{"formula": "h-BN", "sg": "P63/mmc", "case": "interstitial H next to interstitial H, at the measured lattice, charge +1, spin 1/2, about Cs symmetry, nucleus: B with 1 H at 1.34 Å and 3 N at 1.46 to 1.56 Å, 1.34 Å from the atom with the most spin", "xc": "r2SCAN on HSE06 geometries", "remark": "this charge is never the stable one; in a test radical the isotropic part was over 25% off the all-electron value", "isotropic component of the boron-11 hyperfine interaction [MHz]": -6.60, "A_dip(¹¹B) (A∥ = A_iso + 2A_dip) [MHz]": 11.1}